First-principles data

Fe6BSiGe in P-6 was studied in r2SCAN, where its calculated band gap equals 0.00 eV. Within MS0, Mg2Zn2SnPbO8 in C2/m (remark: doubtful: it includes the strain energy of another functional's geometry) is found to have an energy of formation of -1.86 eV/atom.